{"compound": "tetragonal Hg2PoTe", "space_group": "P4/mmm", "method": "SCAN", "D(E) averaged from about 0.4 eV below to about 0.4 eV above EF [states/eV per atom]": 0.541}
{"compound": "In2F3", "space_group": "C2/m", "system": "(010) surface, 6.5 Å film", "method": "DFT (r2SCAN)", "ionization energy [eV]": 5.3}
{"compound": "Al2Ge2O7", "space_group": "P21/c", "system": "(010) surface, 9.6 Å film", "method": "DFT-PBEsol", "computed lowest direct bandgap [eV]": 2.915}
{"compound": "ZrS3", "system": "substitutional Cl impurity at the S site (3-fold site) in a sheet, 16.7% Cl-doped", "method": "DFT (LDA)", "remark": "doubtful: the k-mesh, or the interpolation on it, may be too coarse", "WF [eV]": 5.2}
{"compound": "monoclinic Rb2CaBr4", "space_group": "C2/m", "system": "(0 0 1) surface, t_film = 8.1 Å", "method": "DFT-PBEsol", "computed electronic band gap [eV]": 4.0}
{"compound": "HP-Bi2O3", "space_group": "P31c", "system": "substitutional Cd impurity at the Bi site (5-fold site), 6.25% Cd-doped", "method": "hybrid DFT (HSE06)", "computed widest DOS gap near the Fermi level EF [eV]": 2.400, "computed energy of the lowest unoccupied state relative to the highest occupied state [eV]": 0.000, "lab value": "Bi2O3 (phase not stated): band gap = 2.8 eV (n-type)"}
{"compound": "rhombohedral W4C3", "space_group": "R-3m", "system": "neutral C self-interstitial, 28-atom supercell", "method": "rev-vdW-DF2", "D(E) averaged from about 0.4 eV below to about 0.4 eV above EF [states/eV per atom]": 0.472}
{"compound": "trigonal Zr4Sb2AsP", "space_group": "P-3m1", "system": "neutral Sb vacancy, 32-atom supercell", "method": "DFT (r2SCAN)", "average displacement of first-nearest-neighbor atoms away from the defect site [Å]": 0.047, "maximum displacement of a host atom from its unrelaxed position [Å]": 0.066}
{"compound": "Cu2Te", "space_group": "C2/m", "system": "neutral Cu vacancy (11-fold site), 24-atom cell", "method": "optB88-vdW", "D(E) averaged from about 0.4 eV below to about 0.4 eV above EF [states/eV per atom]": 0.268}
{"compound": "SrGaSi", "space_group": "P-6m2", "system": "(11-20) surface, 22.9 Å film", "method": "DFT (r2SCAN)", "D(E) averaged from about 0.2 eV below to about 0.2 eV above EF [states/eV per atom]": 0.313}
{"compound": "cubic Rh4InSe8", "space_group": "F-43m", "system": "(0 0 1) surface, t_film = 10.5 Å", "method": "r2SCAN+D3(BJ)-ATM", "WF [eV]": 5.4}
{"compound": "monoclinic CoRu3Ag6Cu6", "space_group": "Pm", "method": "MACE-MPA-0 (machine-learned potential)", "K0 [GPa]": 128}
{"compound": "triclinic Nb2PdS4", "space_group": "P-1", "method": "DFT (r2SCAN)", "lattice parameter a [Å]": 3.408, "cell parameter along the b axis [Å]": 6.151, "unit-cell edge length c [Å]": 6.705, "mass density [g cm⁻³]": 5.631, "mean nearest-neighbor separation [Å]": 2.460, "average distance d_avg from Pd to the 6 nearest atoms [Å]": 2.560}
{"compound": "V3Fe", "space_group": "Pm-3n", "system": "Al substituting for Fe, 1 in 8", "method": "DFT (r2SCAN)", "substitution energy E_sub [eV]": -0.5}
{"compound": "rhombohedral Sr2CuO2At", "space_group": "R-3m", "system": "substitutional Ni impurity at the Cu site, substitution level 1/4", "method": "DFT-PBEsol", "computed widest DOS gap near the Fermi level EF [eV]": 1.356, "computed energy of the lowest unoccupied state relative to the highest occupied state [eV]": 0.000}
{"compound": "monoclinic ordered Ge0.3125Si0.6875", "space_group": "Cm", "system": "neutral Si vacancy (site 7 of 11), 32-atom supercell", "method": "hybrid DFT (HSE06)", "computed energy of the lowest unoccupied state relative to the highest occupied state [eV]": 0.000}